Task: estimate the PBEsol result for the (11-20) facet of Ga₃CuCo in P3m1 (6.2 Å film).
Answer: electronic DOS in a window of about ±0.2 eV centered on the Fermi energy 0.530 states/eV per atom

Task: estimate the PBE result for the (10-10) surface of NiAs-type NiBi in P63/mmc (10.9 Å film).
Answer: electronic DOS in a window of about ±0.2 eV centered on the Fermi energy 0.736 states/eV per atom

Task: estimate the rev-vdW-DF2 result for a 2D form of PtTiSe₃Te in Cm (2 layers).
Answer: electronic DOS in a window of about ±0.2 eV centered on the Fermi energy 0.232 states/eV per atom

Task: estimate the PBE result for the (010) facet of NbTiGe₂ in Cmmm (4.7 Å film).
Answer: electronic DOS in a window of about ±0.2 eV centered on the Fermi energy 0.675 states/eV per atom

Task: estimate the r2SCAN result for Ni₃Mo in Pmmn.
Answer: electronic DOS in a window of about ±0.2 eV centered on the Fermi energy 0.729 states/eV per atom

Task: estimate the PBEsol result for a slab cut parallel to the (100) plane of ReVSi₄ (about 8 Å thick ({001} on the underlying tetragonal axes), with Sn for the outermost Si).
Answer: electronic DOS in a window of about ±0.2 eV centered on the Fermi energy 0.667 states/eV per atom

Q: What does r2SCAN give for VTaN in P4/nmm?
A: The electronic DOS in a window of about ±0.2 eV centered on the Fermi energy is 0.402 states/eV per atom.

Q: What does LDA give for the (010) surface of PtNiGeSi in Pmc21 (5.9 Å film)?
A: The electronic DOS in a window of about ±0.2 eV centered on the Fermi energy is 0.616 states/eV per atom.

Q: What does r2SCAN+D3(BJ) give for the (100) facet of Zr₂SiGe in Pmn2₁ (11.5 Å film)?
A: The electronic DOS in a window of about ±0.2 eV centered on the Fermi energy is 0.414 states/eV per atom.

Task: estimate the PBEsol result for the (110) facet of Al₇Cu in Pmmm (9.1 Å film) (remark: doubtful).
Answer: electronic DOS in a window of about ±0.2 eV centered on the Fermi energy 0.534 states/eV per atom

Q: What does WC give for the (010) facet of Al₃NiPtTi in Amm2 (7.8 Å film)?
A: The electronic DOS in a window of about ±0.2 eV centered on the Fermi energy is 0.618 states/eV per atom.

Q: What does LDA give for the (11-20) facet of Co₂LaGe in R-3m (4.0 Å film)?
A: The electronic DOS in a window of about ±0.2 eV centered on the Fermi energy is 0.963 states/eV per atom.

Q: What does PBE give for the (110) surface of zinc-blende FeN in F-43m (9.0 Å film)?
A: The electronic DOS in a window of about ±0.2 eV centered on the Fermi energy is 0.673 states/eV per atom.

Task: estimate the r2SCAN+rVV10 result for the (010) facet of NiPtGe₂ in P2₁/m (5.5 Å film).
Answer: electronic DOS in a window of about ±0.2 eV centered on the Fermi energy 0.531 states/eV per atom

Q: What does PBEsol give for the (10-10) facet of Pd₃Ir in P-3m1 (7.0 Å film)?
A: The electronic DOS in a window of about ±0.2 eV centered on the Fermi energy is 1.674 states/eV per atom.

Q: What does PBE+D3(BJ) give for a 2D form of 1T-titanium(IV) selenide (3 layers)?
A: The electronic DOS in a window of about ±0.2 eV centered on the Fermi energy is 0.291 states/eV per atom.

Q: What does PBE give for the (11-20) facet of PdNi in R-3m (8.1 Å film)?
A: The electronic DOS in a window of about ±0.2 eV centered on the Fermi energy is 1.685 states/eV per atom, the spin polarization near the Fermi level is -72.37 % and the largest atomic spin magnetic moment is 0.915 Bohr magnetons.

Task: estimate the optB88-vdW result for the (100) surface of CrCoCu in Imm2 (6.2 Å film) (remark: doubtful).
Answer: electronic DOS in a window of about ±0.2 eV centered on the Fermi energy 1.112 states/eV per atom

Q: What does r2SCAN+rVV10 give for the (001) facet of Bi₄Ni₃ in C2/m (16.3 Å film)?
A: The electronic DOS in a window of about ±0.2 eV centered on the Fermi energy is 0.553 states/eV per atom.

Q: What does PBEsol give for NiCoFe₂ in Pmmm?
A: The electronic DOS in a window of about ±0.2 eV centered on the Fermi energy is 0.997 states/eV per atom, the mean magnitude of the group velocity on the Fermi surface is 3.042 10⁵ m/s, the spin polarization near the Fermi level is -64.92 % and the largest atomic spin magnetic moment is 2.599 Bohr magnetons.

Q: What does PBEsol give for the (001) facet of Ta (elemental tantalum) in Im-3m (11.5 Å film)?
A: The electronic DOS in a window of about ±0.2 eV centered on the Fermi energy is 1.086 states/eV per atom.

Q: What does optB88-vdW give for the (010) facet of NbTa in Cmmm (18.5 Å film)?
A: The electronic DOS in a window of about ±0.2 eV centered on the Fermi energy is 1.343 states/eV per atom.

Q: What does LDA give for ZrTiSi2 in Pmc21?
A: The electronic DOS in a window of about ±0.2 eV centered on the Fermi energy is 0.289 states/eV per atom.

Task: estimate the r2SCAN result for the (100) facet of ε-Sn₂Au (10.6 Å film).
Answer: electronic DOS in a window of about ±0.2 eV centered on the Fermi energy 0.430 states/eV per atom

Q: What does PBE+D3(BJ) give for ZrHf₂Se₃Te₃ in Cm?
A: The electronic DOS in a window of about ±0.2 eV centered on the Fermi energy is 0.219 states/eV per atom.

Task: estimate the PBE result for the (100) facet of PbAl in C2/m (15.8 Å film).
Answer: electronic DOS in a window of about ±0.2 eV centered on the Fermi energy 0.492 states/eV per atom

Task: estimate the RPBE result for the (010) facet of Mo₂WTa₂ in Cm (9.1 Å film).
Answer: electronic DOS in a window of about ±0.2 eV centered on the Fermi energy 0.855 states/eV per atom

Q: What does LDA give for the (11-20) facet of yttrium hypocarbide electride (8.9 Å film)?
A: The electronic DOS in a window of about ±0.2 eV centered on the Fermi energy is 1.058 states/eV per atom.

Task: estimate the PBEsol result for the (11-20) surface of Au2In3Sn in R3m (4.6 Å film).
Answer: electronic DOS in a window of about ±0.2 eV centered on the Fermi energy 0.489 states/eV per atom

Q: What does WC give for the (110) facet of K (elemental potassium) in Im-3m (18.7 Å film)?
A: The electronic DOS in a window of about ±0.2 eV centered on the Fermi energy is 0.874 states/eV per atom.

Q: What does r2SCAN give for the (100) facet of MoAs₂ (molybdenum diarsenide) in C2/m (3.9 Å film)?
A: The electronic DOS in a window of about ±0.2 eV centered on the Fermi energy is 0.657 states/eV per atom.

Task: estimate the rev-vdW-DF2 result for YNi₂B₂C (yttrium nickel borocarbide) in I4/mmm.
Answer: electronic DOS in a window of about ±0.2 eV centered on the Fermi energy 0.474 states/eV per atom